First-principles data

| Crystal | Functional | Remark | Result |
|---|---|---|---|
| Cr (110)/Li-terminated LiAlO2 (101) stack | r2SCAN+rVV10 with HSE06 band edges | - | electron barrier height 1.63 eV |
| Os (0001)/Sr-terminated SrHfO3 (101) stack | r2SCAN+rVV10 with HSE06 band edges | - | electron barrier height 3.35 eV |
| Fm-3m Th(100) on P21/c Ba2Bi2O5(011) | r2SCAN+rVV10 with HSE06 band edges | this method failed a lab check: a barrier's change between two metals on one substrate | electron barrier height 0.24 eV; hole barrier height 2.49 eV |
| PdCoO2/GaAs (110) | r2SCAN with HSE06 band edges | this method failed a lab check: a barrier's change between two contacts on one III–V crystal; this method failed a lab check: a barrier's change between two nitrides or other such compounds on Si or Ge | electron barrier height 0.25 eV; hole barrier height 0.98 eV |
| Cu (001)/MgTiO3 (0001) stack | r2SCAN+rVV10 with HSE06 band edges | - | electron barrier height 1.78 eV |
| CuAu-type NbIr (100)/monoclinic Al2O3 (100) contact | r2SCAN+rVV10 with HSE06 band edges | this method failed a lab check: a barrier's change between two metals on one substrate | electron barrier height 1.40 eV; hole barrier height 5.23 eV |
| Bi on ZnO(0001) | r2SCAN with HSE06 band edges | this method failed its lab check | electron barrier height -0.37 eV; hole barrier height 2.87 eV |
| body-centered cubic K (100)/B1 MgO (100) contact | r2SCAN+rVV10 with HSE06 band edges | this method failed a lab check: a barrier's change between two metals on one substrate | electron barrier height 2.22 eV; hole barrier height 4.48 eV |